Calculated properties

* a 3-atom Ti cluster on monolayer 1T-PtSe2, lowest form found, including any reaction with the surface: rev-vdW-DF2 (remark: the same calculation in r2SCAN+rVV10 missed its lab check; an atom lies within the surface; it reacts with the surface, and a lower structure may well be missing) energy per atom to break the cluster up completely into isolated adatoms on the surface 0.63 eV, energy per atom above the bulk-metal reference -1.26 eV, E_bind per atom, free-atom reference (positive = stable) 6.64 eV
* monoclinic ZrO2 [P21/c], In on Zr's site, charge +1, spin 1, about C1 symmetry, nucleus: O with 1 In at 2.08 Å and 2 Zr at 2.08 to 2.12 Å, 2.78 Å from the atom with the most spin: r2SCAN on HSE06 geometries (remark: a lower, rearranged state exists; in a test radical the isotropic part was over 25% off the all-electron value) a_iso(¹⁷O) -7.90 MHz, electron–nuclear dipolar coupling constant T for ¹⁷O (A∥ = A_iso + 2T) 3.97 MHz
* amorphous Ga-Zn oxide (Ga:Zn = 1:1), O atom (neighbours Ga at 1.83 Å (which has 4 O), Zn at 1.91 Å (4 O), Zn at 1.94 Å (3 O); 3.03 Å from the defect) at an O vacancy (charge 0; the missing O was bonded to 1 Ga and 2 Zn; nearest metals Ga at 1.5 Å, Zn at 1.6 Å, Zn at 1.8 Å, Zn at 2.9 Å and Zn at 3.8 Å), 1 eV broadening, energy scale calibrated to ZnO's measured peak: LAK with a full core hole on r2SCAN geometries (remark: not checked against measurements; a learned potential made the glass) O K-edge XAS cross section at the maximum of the sole peak 0.99 Mb
* fluorite CaF₂, Na substitutional on Ca adjacent to a H interstitial defect, charge-state-specific ground-state geometry: DD-r2SCAN (remark: not checked against measurements) (0/+1) defect level above the top of the valence band 2.76 eV, ∂(ε(+1/0) − E_VBM)/∂P -15 meV/GPa, pressure derivative of the (+1/0) level depth below the conduction-band minimum 86 meV/GPa
* amorphous In-Ga-Zn-O (In:Ga:Zn = 1:1:4), In atom (bonded to 5 O; 3.36 Å from the defect) at an O vacancy with one H 4.2 Å away (charge -1; as H on metal; the missing O was bonded to 1 In and 3 Zn; the metals nearest to the vacant site are Ga at 1.5 Å, In at 1.8 Å, Zn at 2.5 Å, Zn at 2.6 Å and Zn at 3.3 Å): HSE06 on r2SCAN geometries (remark: such values missed their lab check, which had only other elements; a learned potential made the glass; metals trap two of the electrons, and in HSE06 such forms are almost never as stable as charge +1) C_Q (e²qQ/h) of ¹¹⁵In -170 MHz
* a-In-Zn-O (cation ratio In:Zn = 2:1), In atom (bonded to 6 O; to 5 O without the defect; 2.61 Å from the defect) at interstitial H (charge +1; as a hydroxyl; nearest metals In at 2.6 Å, In at 2.7 Å, In at 3.0 Å, In at 3.1 Å and In at 3.1 Å): LAK on r2SCAN geometries (remark: such values missed their lab check, which had only other elements; a learned potential made the glass; includes a lasting rearrangement of the glass) C_Q (e²qQ/h) of ¹¹⁵In 256 MHz
* hydroxylated (-111) face of monoclinic-phase HfO₂ with singly coordinated OH at 2.3 nm⁻² and bridging OH at 2.3 nm⁻², band of the antisymmetric stretch of H bonded to Hf and Si (the lower in wavenumber of 2 such; one mode per cell) at the reacting site after the step O-H* + SiH3(NSi2H6) → O-SiH3* + disilazane, lateral cell size 1.3 nm²: DFT-PBEsol (remark: not checked against measurements; the product may have lower forms) integrated IR absorption intensity per cell, polarised along the surface normal 75 km/mol
* a-HfO₂/a-SiO₂ stack, O atom (bonded to 3 Hf at 2.01 to 2.07 Å; 2.1 Å from the defect's centre; 3.0 Å into the amorphous HfO2 from the interface) at interstitial H (charge -1; 2.9 Å into the amorphous HfO2 from the interface) in a stack: PBEsol ΔSCF on HSE06 geometries (remark: atoms' shifts narrowly missed their lab check; one small model of the interface; includes a wider rearrangement of the stack) O 1s BE shift (reference: mean peak position inside the amorphous HfO₂, defect absent) -0.49 eV, O 1s initial-state shift with respect to the average binding energy in the interior of the amorphous HfO₂ without the defect -0.57 eV, final-state shift ΔE_FS(O 1s) vs. the mean line inside a-HfO₂ without the defect 0.08 eV
* initially bare 4H-SiC(11-20), after adsorbing 7.5 O per nm², removal of one surface atom as Si(g), 1.07 nm² cell: rev-vdW-DF2//r2SCAN+rVV10 (remark: not checked against measurements; a rebuilt layer, which a real surface needn't reach; an upper bound) ΔE_removal at the most favorable site found, with any ligands drawn from the surface 8.98 eV
* RhSi [Pnma], vacancy-mediated migration of Cd, Si-site species + V_Si pair, cell setting with b < a < c: DFT (r2SCAN) net atomic charge of Cd from Bader analysis, lowest-energy state 0.38 e, m_Cd, lowest-energy state 0 μB, relaxation volume Ω_rel of the lowest-energy state 4.6 Å^3, closest Cd-Rh contact in the lowest-energy structure 2.59 Å, closest Cd-Si contact in the lowest-energy structure 2.65 Å
* bare CoSi2(111), ending in a Si-Co-Si trilayer, ordered monolayer of the phosphonic acid C8H19O3P (R-PO(OH)2 → RPO3H* + ½ H2, R = octyl), surface density 3.28 molecules per nm², 2 in each cell: BEEF-vdW on rev-vdW-DF2 geometries (remark: this kind of calculation missed its lab check; such changes were mostly too negative; includes a rearrangement of the surface) Φ_coated − Φ_uncoated -2.30 eV
* solid Nb(hmds)(CH2tBu)2(C3H9NSi) (CH2tBu has SMILES CC(C)(C)[CH2-], C3H9NSi has SMILES C[Si](C)(C)[N-2]), molecular crystal, P-1 symmetry, primitive-cell Z = 4, hypothetical structure with the Ta analogue as template: rev-vdW-DF2 average Nb–N bond length 1.895 Å, average Nb–C bond length 2.181 Å, closest approach of carbon and hydrogen atoms in different molecules 2.77 Å, min. intermol. H-H dist. 2.20 Å, min. intermol. C-C dist. 3.68 Å
* Si(100)-(2×1), with one OH and one H on each dimer, and every OH on the same side of the row, C atom (in C12H31MoN4; bonded to 3 H and N; C-N 1.47 Å; one of 2 alike) of reacted Mo(NtBu)2(NMe2)2 (turned into C12H31MoN4 (with H from the slab, on O)), coverage 0.42 per nm²: PBEsol ΔSCF on r2SCAN+rVV10 geometries (remark: not checked against measurements; the surface is metastable, as it has a lower form; other products may be lower) C 1s chemical shift of binding energy relative to C bonded to 3 H and N in free-molecule Mo(NtBu)2(NMe2)2 -0.88 eV
* isolated Cu adatom at the A step of stepped Re(0001) (square microfacet): RPBE (remark: the same calculation in r2SCAN+rVV10 missed its lab check on barriers) upper-terrace diffusion barrier (hopping) 0.150 eV, migration barrier along the step bottom, by hopping 0.539 eV, hopping barrier for interlayer transport down the step, measured from the upper-edge site 0.270 eV, Ehrlich–Schwoebel barrier for hopping (step-descent saddle energy minus terrace saddle energy) 0.152 eV, E_ex for descent of the step (from the upper edge) 0.893 eV, Schwoebel barrier for exchange at the step edge (descent saddle less terrace saddle) 0.775 eV
* adsorbate-free Ta (110) facet, surface Ta atom (bonded to H and 10 Ta, and to F of the adsorbate; level with the adsorbate-free surface's top heavy atom) beside reacted HF (split into F (on Ta) and H (on Ta)), θ = 0.81 nm⁻²: PBEsol ΔSCF on r2SCAN+rVV10 geometries (remark: its lab check passed, but had no case like this; other products may be lower) Ta 4f7/2 binding energy (referenced to the Fermi level, calibrated to one measured line) 22.19 eV, ΔE_B(Ta 4f7/2) relative to the substrate line 0.62 eV
* hexagonal GaN, Cd substitutional on Ga adjacent to a Li interstitial defect, charge +1, spin 1/2, about Cs symmetry, nucleus: N with 3 Ga at 1.94 to 1.95 Å and 1 Cd at 2.19 Å, with the most spin: PBEsol on HSE06 geometries ¹⁴N isotropic hyperfine coupling constant 6.08 MHz, ¹⁴N dipolar HFCC A_dip (A∥ = A_iso + 2A_dip) 9.36 MHz, e²Qq/h (¹⁴N) 0.84 MHz, atomic spin population (Voronoi partitioning) 0.197 electrons
* adsorbate-free Cu (111) facet, Cl atom (in a molecule with no bond to the surface; bonded to Si; one of 3 alike) of intact adsorbed Si(nPr)Cl3, θ = 1.14 nm⁻²: r2SCAN+rVV10 (remark: at best metastable, as a reacted form is lower) interatomic distance between bonded Cl and Si atoms 2.05 Å, vertical offset Δz from the highest non-H atom of the pre-adsorption surface 3.1 Å
* H-terminated Ge(111) (one H per surface Ge atom), etch step (*Ge)GeF3 → *GeF + GeF2(g) (GeF2 leaving; once the site has reacted with 2 HF), periodic slab with a lateral area of 1.25 nm²: r2SCAN+rVV10 (remark: may include the relief of strain in an etched pit) zero-point correction to the reaction energy to the separated products -0.06 eV
* atomic H adsorbed on Al/Ni-terminated NiAl(110) precovered with 5.3 Al(CH3) per nm², 0.94 nm² cell: rev-vdW-DF2 Bader charge on the adsorbate (net) -0.39 e, Δφ on adsorption -0.03 eV, highest harmonic vibrational frequency of the adsorbate 1146 1/cm
* interstitial Ni in PSG, P/Si = 0.125, q = 0 e, averaged over the simulation cells: PBEsol on r2SCAN geometries (remark: not checked against measurements; the glass is a bond-switching model; an electronic state is unsure) activation barrier for moving 10 Å from the ground-state site 1.91 eV
* atomic S on the Mo(100) surface, 1.3 S atoms/nm², most stable site: rev-vdW-DF2 (remark: this method missed its lab check on pure metals) adsorption energy of S relative to H₂S(g) − H₂(g) (negative = exothermic) -3.44 eV
* *N(CH₃)₃ → *CH₃N(CH₂)CH₃ + *H on Ni₂Al₃(10-11) (Al-terminated): harmonic transition-state theory on r2SCAN+rVV10//rev-vdW-DF2 (remark: the same calculation in rev-vdW-DF2 missed its lab check on barriers) log10 of the rate constant of the forward reaction in s⁻¹ at 200 °C 0.7, log10 of the rate constant of the forward reaction in s⁻¹ at 300 °C 2.7, log10 of the rate constant of the forward reaction in s⁻¹ at 400 °C 4.2, log10 k_b (s⁻¹ per site, unit coverages) at 300 °C -3.7, log10 γ at 300 °C, γ = reaction probability per gas-surface collision -4.4
* the reaction Ni(Me-amd)2* → Ni(CH3NC(CH3)NCH2)(Me-amd)* + H* on Ni/Si-terminated NiSi(111) precovered with 5.2 Cl per nm², 1.54 nm² cell, Me-amd: N,N'-dimethylacetamidinate: optB88-vdW//rev-vdW-DF2 (remark: the same calculation in rev-vdW-DF2 missed its lab check on clean surfaces' barriers; the layer rearranges into a higher form than its reference, and a lower one may exist; the search may have missed a lower arrangement of the layer) E_a from the adsorbed reactant 1.18 eV, TS energy vs. gas-phase reactant -2.86 eV, ΔΔE_TS (covered − clean, each vs. gas phase) 0.68 eV
* breaking of the Si–P bond of cluster SiF₃–PH₂ (model of phosphorus-doped Si) by HF₂⁻ ions in water, 3 extra explicit H2O, [etchant] = 1 M, associative pathway: ωB97M-V/C-PCM//B3LYP-D4 (remark: this method missed its lab check; no saddle was found, so a constrained structure stands in for it; in ωB97M-V/SMD it lies below a neighboring minimum, so is no barrier from that side) Gibbs energy of activation Δ‡G for TS1 measured from the isolated reactants (formation of the Si-F bond, 25 °C) 36.1 kJ/mol